We ran HSE06 on amorphous indium gallium zinc oxide (In:Ga:Zn = 2:3:1 in atomic ratio) with interstitial hydrogen (mean value from 3 sites, O(hydroxyl) cation environment 2 × In + 1 × Zn) (remark: a learned potential made the glass; not checked against measurements) and found that its lowest single-step proton hopping barrier between O atoms, charge state +1 is 0.67 eV.
When V_O defect in amorphous In-Hf oxide, In/Hf = 5/1 (4-site average, local environment of the O site: 4 In) is calculated with HSE06 (remark: a learned potential made the glass; not checked against measurements), the lowest vacancy hopping barrier for a single hop in the +2 charge state is 0.38 eV.
We ran DD-PBE0 on interstitial Cl in amorphous In-Zn oxide (In:Zn = 1:1) (mean over sites) (remark: a learned potential made the glass; not checked against measurements; a lower hop is often missed; one hop doesn't show how mobile it is) and found that its lowest Cl hopping barrier, q = -1 is 1.45 eV.
When an O vacancy in amorphous In-Ga oxide (In:Ga = 1:5) (mean over sites) is calculated with DD-PBE0 (remark: a learned potential made the glass; not checked against measurements), the lowest vacancy hopping barrier for a single hop in the +2 charge state is 0.80 eV.